According to DFT (PBEsol), tetragonal NbTiSr$_2$O$_6$ in P4/mmm (at 4 GPa) has a near-Fermi-level density of states (DOS, window half-width ≈ 0.2 eV) of 0.192 states/eV per atom. At the DFT (PBE) level, orthorhombic NbW$_2$TiSi$_4$ in Pmm2 (+0.8% uniaxial strain along [100]) shows a near-Fermi-level density of states (DOS, window half-width ≈ 0.2 eV) of 0.471 states/eV per atom, a strain energy E$_s$ of 0.363 meV atom⁻¹ and a σ$_{uniaxial}$ (tensile > 0) of 1.042 GPa. According to DFT (PBE), PbCuOS in Pmmm has a near-Fermi-level density of states (DOS, window half-width ≈ 0.2 eV) of 0.385 states/eV per atom and an average band velocity magnitude at E$_F$ of 4.791 10⁵ m/s. At the TPSS level, rhombohedral ordered Hf$_{0.8}$Ti$_{0.2}$N in R-3m shows a near-Fermi-level density of states (DOS, window half-width ≈ 0.2 eV) of 0.323 states/eV per atom.